Calculated properties

Compound	Space group	System	Method	Result
wurtzite LiBr	P63mc	neutral Li vacancy, 36-atom cell	PBE0	theoretical energy gap between occupied and unoccupied states 0.000 eV; net spin magnetization integrated over the cell 1 Bohr magnetons; largest local spin magnetic moment μ_spin 0.202 Bohr magnetons
MnCoPdNi	Pmm2, #25	-	DFT-PBEsol	mean atomic volume 12.2 Å^3/atom
CdZnS2	R3m	(11-20) surface, 7.9 Å film	PET-OMAD-S (machine-learned potential)	E_surf 0.37 J/m^2
ordered HgS0.6Se0.4(11-20)	R3m, #160	8.5 Å slab	DFT-PBEsol	⟨d_NN⟩ 2.501 angstrom; film thickness measured between the outermost atomic centers 7.042 angstrom; minimum nearest-neighbour distance 2.444 angstrom
Sc2Se2Te	R-3m, #166	2D sheet, thickness of 3 layers	rVV10	ionization potential (IP) 5.76 eV
HfZrGe2O8	I-4m2	-	DFT-PBE	ρ 6.255 g/cm^3; ⟨d_NN⟩ 1.828 angstrom; unit cell dimension a 6.755 angstrom; lattice parameter c 6.318 angstrom; mean bond length at the Ge site for 4-fold coordination 1.765 angstrom
HgZn2Te3(11-20)	P3m1, #156	6.6 Å slab	PET-OMat-S+D3(BJ) (machine-learned potential)	E_surf 0.37 J/m^2
HfO2	-	(100)-oriented film, ~9 Å thick, outermost Hf replaced by Ti	DFT-PBEsol	CBM depth below vacuum 4.28 eV